Simulation summary

At the WC level, hcp Al (space group P6$_{3}$/mmc) shows a mean density of states in a window of roughly ±0.2 eV centred on E$_{F}$ of 0.409 states/eV per atom and a mean Fermi speed of 15.13 10⁵ m/s. At the MACE-MPA-0 (machine-learned potential) level, trigonal Al$_{2}$NP (space group P3m1) shows a volume of 15.2 A^3/atom.